First-principles data

| crystal | system | functional | remark | initial-state In 1s binding-energy shift (relative to its element's mean in the defect-free film) [eV] | initial-state In 1s binding-energy shift (relative to the same atom without the defect) [eV] |
|---|---|---|---|---|---|
| amorphous InGaO_x (In/Ga = 1/5) | In atom (neighbours O at 2.11, 2.14, 2.16, 2.24, 2.34 and 2.36 Å; nearest metal Ga at 3.14 Å; 3.28 Å from the defect) at interstitial H (charge +1; as a hydroxyl; nearest metals Ga at 2.3 Å, Ga at 2.5 Å, In at 2.8 Å, Ga at 2.8 Å and In at 3.3 Å) | DFT (r2SCAN) | not checked against measurements; a learned potential made the glass; includes a lasting rearrangement of the glass; without the cell's charged background, about 0.2 eV higher per unit of positive charge; with the core hole its sign may differ | 0.23 | 0.33 |
| amorphous InGaO_x (In/Ga = 2/1) | In atom (neighbours O at 2.06, 2.11, 2.17 and 2.24 Å; H at 1.88 Å; nearest metal Ga at 3.22 Å; 1.88 Å from the defect) at an O vacancy holding two H (charge 0; as two H on metals; the missing O was bonded to 4 In; nearest metals In at 2.2 Å, In at 2.2 Å, In at 2.3 Å, In at 2.4 Å and Ga at 3.7 Å) | DFT (r2SCAN) | not checked against measurements; a learned potential made the glass; with the core hole its sign may differ | 0.03 | 0.01 |